Simulation summary

We ran r2SCAN on Ge2Mg2S3Te3 (No. 8) and found that its density of states within about 0.4 eV of the Fermi level is 0.260 states/eV per atom.
When the neutral carbon interstitial in AgAu5 (No. 123) (supercell size: 24 atoms) is calculated with optB86b-vdW, the density of states within about 0.4 eV of the Fermi level is 0.322 states/eV per atom.
When Al2BaLaO6 (No. 225) is calculated with AM05, the density of states within about 0.4 eV of the Fermi level is 0.627 states/eV per atom.
When a cadmium substitutional on aluminum in AlGa4Pd (No. 140) (with 25% cadmium) is calculated with SCAN+rVV10 (remark: doubtful), the density of states within about 0.4 eV of the Fermi level is 0.279 states/eV per atom.
We ran PBEsol on a manganese substitutional on iron (8-fold site) in ordered Fe3Sn0.5Si0.5 (No. 123) (1 in every 24 substituted) and found that its density of states within about 0.4 eV of the Fermi level is 0.928 states/eV per atom, its spin polarisation near the Fermi level is -7.57 %, its net spin moment of the cell is 42.13 μB and its largest spin moment on one atom is 2.663 μB.
When a neutral copper monovacancy in AlCuNiPt (No. 47) (supercell size: 32 atoms) is calculated with SOGGA11, the density of states within about 0.4 eV of the Fermi level is 0.415 states/eV per atom.
When an aluminum substitutional on gallium (site 1 of 2) in AgGa2Se4 (No. 82) (1 in every 10 substituted) is calculated with r2SCAN (remark: doubtful: it relaxed to a cell whose proportions differ from the given one's by over 8%), the density of states within about 0.4 eV of the Fermi level is 0.593 states/eV per atom.
We ran PBEsol+U on a bromine substitutional on sulfur in uranium oxysulfide (No. 129) (1 in every 8 substituted) (remark: doubtful) and found that its density of states within about 0.4 eV of the Fermi level is 0.131 states/eV per atom and its spin polarisation near the Fermi level is 56.23 %.
We ran r2SCAN+rVV10 on a neutral rhodium monovacancy in Al6CoRh2Ru3 (No. 71) (supercell size: 24 atoms) and found that its density of states within about 0.4 eV of the Fermi level is 0.346 states/eV per atom.
We ran AM05 on a neutral Au interstitial in Sr2AuAl7 (P4mm) (40-atom cell) and found that its density of states within about 0.4 eV of the Fermi level is 0.321 states/eV per atom.
We ran MVS on a tin substitutional on yttrium in tetragonal yttrium disilicide (1 in every 10 substituted) and found that its density of states within about 0.4 eV of the Fermi level is 0.411 states/eV per atom.
We ran HSE06 on a neutral nitrogen monovacancy (next to 6 Cr) in Cr2Mo3N5 (No. 187) (supercell size: 40 atoms) and found that its density of states within about 0.4 eV of the Fermi level is 0.449 states/eV per atom.
We ran r2SCAN on a neutral W-on-Mo antisite in TaNb2W4Mo (Pmmm) (32-atom cell) and found that its density of states within about 0.4 eV of the Fermi level is 0.510 states/eV per atom.
When a gallium substitutional on boron (site 2 of 3) in B4FeHf (No. 65) (1 in every 16 substituted) is calculated with HSE06, the density of states within about 0.4 eV of the Fermi level is 0.234 states/eV per atom.
We ran HSE06 on BaCuLaO4 (No. 107) and found that its density of states within about 0.4 eV of the Fermi level is 0.199 states/eV per atom.
We ran PBEsol on a neutral titanium monovacancy (13-fold site) in OTi12Zr6 (No. 166) (supercell size: 38 atoms) and found that its density of states within about 0.4 eV of the Fermi level is 1.218 states/eV per atom.
We ran r2SCAN+SOC on a neutral C interstitial in Mg3ZrPt2 (Pmc21) (24-atom cell) and found that its density of states within about 0.4 eV of the Fermi level is 0.397 states/eV per atom.
When a neutral chromium monovacancy in BCrZr (No. 129) (supercell size: 24 atoms) is calculated with LAK, the density of states within about 0.4 eV of the Fermi level is 0.741 states/eV per atom.
When an indium substitutional on bismuth in a sheet of BiPd5Se2 (1 in every 4 substituted) is calculated with r2SCAN, the density of states within about 0.4 eV of the Fermi level is 0.541 states/eV per atom.
We ran PBEsol on Cu substituting for Co in CrIrCo2 (Cmcm) (1 in 16) (remark: doubtful) and found that its density of states within about 0.4 eV of the Fermi level is 1.080 states/eV per atom, its net spin moment of the cell is 3.451 μB and its largest spin moment on one atom is 0.556 μB.
When Zn substituting for Ge (next to 1 Ge, 4 Hf and 4 Ta) in Hf2Ta3Ge4 (P21/c) (1 in 16) is calculated with r2SCAN, the density of states within about 0.4 eV of the Fermi level is 0.286 states/eV per atom.
We ran r2SCAN on a carbon substitutional on nitrogen (next to 3 Hf and 3 Zr) in HfN4NbZr2 (No. 166) (with 25% carbon) and found that its density of states within about 0.4 eV of the Fermi level is 0.291 states/eV per atom.
We ran WC on HfMnPd6 (No. 194) and found that its density of states within about 0.4 eV of the Fermi level is 0.658 states/eV per atom, its spin polarisation near the Fermi level is 11.93 % and its largest spin moment on one atom is 3.790 μB.
When an aluminum substitutional on indium (12-fold site) in BaIn6Pt4 (No. 187) (1 in every 18 substituted) is calculated with r2SCAN+SOC, the density of states within about 0.4 eV of the Fermi level is 0.345 states/eV per atom.
We ran LDA on AlIn2Zr3 (No. 123) and found that its density of states within about 0.4 eV of the Fermi level is 0.728 states/eV per atom.
We ran HISS on a neutral Ga vacancy (4-fold site) in La2Rh4ZnGa3 (P-4m2) (30-atom cell) (remark: doubtful: the cell's symmetry or starting geometry may have kept it from a lower structure) and found that its density of states within about 0.4 eV of the Fermi level is 0.345 states/eV per atom.
When an iron substitutional on gallium in niobium gallium carbide MAX phase (No. 194) (with 12.5% iron) is calculated with HSEsol, the density of states within about 0.4 eV of the Fermi level is 0.306 states/eV per atom, the spin polarisation near the Fermi level is 3.08 % and the largest spin moment on one atom is 3.321 μB.
When a neutral phosphorus monovacancy (site 2 of 4) in CoMnP6 (No. 12) (supercell size: 32 atoms) is calculated with r2SCAN, the density of states within about 0.4 eV of the Fermi level is 0.261 states/eV per atom, the spin polarisation near the Fermi level is -72.43 %, the net spin moment of the cell is 6.958 μB and the largest spin moment on one atom is 2.841 μB.
When Al5MoTi2 (No. 123) is calculated with r2SCAN+SOC, the density of states within about 0.4 eV of the Fermi level is 0.608 states/eV per atom.
When Lu substituting for Sc (14-fold site) in Sc4PtPd2Zn (R-3m) (1 in 16) is calculated with PBEsol, the density of states within about 0.4 eV of the Fermi level is 0.734 states/eV per atom.
When a cadmium substitutional on tantalum in Pd2Ta (No. 71) (1 in every 9 substituted) is calculated with PBEsol, the density of states within about 0.4 eV of the Fermi level is 0.585 states/eV per atom.
When AgAu2Cu2In4Pd3 (No. 156) is calculated with AM05, the density of states within about 0.4 eV of the Fermi level is 0.319 states/eV per atom.